Ru at the Ir(111)/Ti(0001) coincidence interface, Γ = 1/1.02 atoms/nm², 16:13 interface supercell, twisted by 13.9°, Ti lattice strained 2.7% and 2.7% by r²SCAN (remark: not checked against measurements; an idealized interface, with no sites tried inside the Ti; the interface's composition is only metastable; a lower structure may exist; the conductor would break within itself first) → free-surface segregation energy from a substitutional site in bulk Ir (negative if bound) (solute on the Ti fracture surface) 0.11 eV
cobalt at the coherent Ir(111)//Ru(0001) interphase boundary, Γ = 1/0.77 atoms/nm², 1:1 interface supercell, twisted by 0°, Ru lattice strained 0.5% and 0.5% by r²SCAN (remark: not checked against measurements; an idealized interface, with no sites tried inside the Ru; the conductor would break within itself first) → free-surface segregation energy from a substitutional site in bulk Ir (negative if bound) (solute on the Ir fracture surface) -0.30 eV
tantalum impurity at the CSL Σ9 (114)[11̄0] symmetric tilt boundary in fcc iridium, A = 1.25 nm² per solute by r²SCAN (remark: not checked against measurements; the parted cell's thin grains changed as it relaxed) → free-surface segregation energy from a substitutional site in bulk Ir (negative if bound) (solute at its most stable site on either fracture surface) -0.50 eV